Simulation summary

Task: estimate the r2SCAN+U result for CaCuF4 (I4/mcm).
Answer: maximum local magnetic moment 0.79 μB, spontaneous magnetization 0.00 T and energy advantage of parallel spin alignment over the best alternative arrangement -1 meV per magnetic atom

Task: estimate the HSE06 hybrid DFT result for rocksalt calcium polonide.
Answer: computed minimum direct band gap 2.41 eV and computed Eg^SOC 1.26 eV

Q: What does r2SCAN meta-GGA give for PbInO2 (R-3m, rhombohedral)?
A: The computed bandgap is 0.00 eV.

Task: estimate the HSE06 with spin-orbit coupling where it matters, averaged at 300 K, over all directions result for lanthanum copper oxyselenide (LaCuOSe) (P4/nmm, tetragonal) (carriers: holes).
Answer: average effective mass of holes with the HSE06 hybrid functional 0.82 m_e
When LaCuOSe (P4/nmm) is measured, the hole mass is 1.6 m_e (film, 1.7e+21 carriers per cm³, Mg-doped, degenerate, Drude analysis with Hall data, free-carrier absorption).